Formula & System & Theory & Remark & Mass-weighted displacement ΔQ between the charge states (+1/0) [amu^½ Å] & Largest displacement of an atom between the charge states (+1/0) [Å] \\
\hline
baddeleyite-type HfO2 & iron substituting for hafnium (FeHf), spin-polarized, total moment 5 μB at charge state +1 and 4 μB at charge state 0 & HISS & the spin is unsure & 3.55 & 0.23 \\